crystal; space group; system; functional; result
La3Re2O10; C2/m; temperature: 300; Boltzmann equation in PET-OMat, on a structure that the potential relaxed and DFT didn't; "mode-averaged relative phonon linewidth ⟨Γ/ω⟩ (MLFF + BTE, 300 K) 3.76 %; relative weight of the Wigner coherence term in κ_lat at 300 K (BTE with an ML interatomic potential) 15.68 %; 4-phonon scattering normalised by total scattering for heat-transporting modes at 300 K (phonon Boltzmann equation, MLFF) 9.2 %; cutoff MFP giving half of the total lattice thermal conductivity at 300 K by the BTE with a machine-learned force field 14.6 nm"
TlGaTe2; I4/mcm; temperature: 300; Boltzmann equation in PET-MAD, on a structure that the potential relaxed and DFT didn't; mode-averaged relative phonon linewidth ⟨Γ/ω⟩ (MLFF + BTE, 300 K) 14.17 %